{"formula": "gaseous PhOMe", "case": "name: anisole", "xc": "binary-encounter-Bethe (BEB) theory on G0W0 levels//ωB97X-D3(BJ)", "remark": "not checked against measurements", "total electron-impact ionization cross section at 10 eV [Å²]": 0.400, "total electron-impact ionization cross section at 12 eV [Å²]": 1.12, "total electron-impact ionization cross section at 15 eV [Å²]": 2.91, "total electron-impact ionization cross section at 20 eV [Å²]": 6.70, "total electron-impact ionization cross section at 30 eV [Å²]": 12.6, "total electron-impact ionization cross section at 50 eV [Å²]": 17.5}
{"formula": "gaseous SiHI2", "case": "name: diiodosilyl radical", "xc": "binary-encounter-Bethe (BEB) theory on G0W0 levels//ωB97X-D3(BJ)", "remark": "not checked against measurements", "total electron-impact ionization cross section at 10 eV [Å²]": 0.251, "total electron-impact ionization cross section at 12 eV [Å²]": 1.78, "total electron-impact ionization cross section at 15 eV [Å²]": 4.78, "total electron-impact ionization cross section at 20 eV [Å²]": 8.69, "total electron-impact ionization cross section at 30 eV [Å²]": 13.1, "total electron-impact ionization cross section at 50 eV [Å²]": 15.2}